TaNbCrMn (P4mm); r2SCAN + SOC; orbital moment of Mn for c-axis magnetisation 0.010 μB; orbital magnetic moment of tantalum with spins along the a axis -0.020 μB; orbital magnetic moment of niobium with spins along the a axis -0.011 μB
InCoFe2N (P4/mmm); r2SCAN + SOC; orbital moment of Fe for c-axis magnetisation 0.019 μB; orbital magnetic moment of iron with spins along the a axis 0.048 μB; orbital magnetic moment of cobalt with spins along the a axis 0.035 μB
Sc2WFe3 (P63/mmc); r2SCAN + SOC; orbital moment of Sc for c-axis magnetisation -0.014 μB; orbital moment of Fe for c-axis magnetisation 0.038 μB
MnWP (Pnma); r2SCAN + SOC; orbital moment of W for c-axis magnetisation -0.031 μB; orbital moment of Mn for c-axis magnetisation 0.059 μB; μ_orb of W (spins ∥ b) -0.009 μB
YBiIrO6 (P-31c); r2SCAN + SOC; orbital moment of Ir for c-axis magnetisation -0.009 μB; orbital moment of O for c-axis magnetisation 0.010 μB; orbital moment μ_L of Ir with magnetisation parallel to [1 −1 0] -0.020 μB; orbital moment μ_L of O with magnetisation parallel to [1 −1 0] 0.009 μB
Cu4Fe (R-3m); r2SCAN + SOC; orbital moment of Fe for c-axis magnetisation 0.060 μB; orbital magnetic moment of iron with spins along the a axis 0.046 μB
TlMnSnBr5 (C2/c); r2SCAN + SOC; orbital contribution to the Mn magnetic moment with spins oriented along [1 0 0.14] 0.015 μB; μ_orb of Mn (spins ∥ b) 0.014 μB
NbFeCaSrO6 (F-43m); r2SCAN + SOC; orbital moment μ_L of Fe with magnetisation parallel to [1 −1 1] 0.014 μB; orbital moment μ_L of Fe with magnetisation parallel to [110] 0.014 μB